Calculated properties

CsZnP in P63/mmc by HSE → calculated band gap 1.08 eV
Cs2AgCuBr6 in C2/m by HSEsol → energy of formation -1.02 eV/atom
BeB2O4 in P-1 by HSE → calculated band gap 9.42 eV
Lu3O4Br in No. 123 by GGA-PBE → net moment 0.00 μB/atom
KNiAuF6 in No. 119 by r2SCAN+U → net moment 0.00 μB/atom
(H2O2)(Cl2)2 in No. 14 by r2SCAN+D4 → volume 19.2 Å³/atom
VCo2Ga5 in No. 84, transition: Néel by PBE linear response, Monte Carlo → Néel temperature by linear response 253 K
K4Au3I in R-3m by HSE → calculated band gap 1.19 eV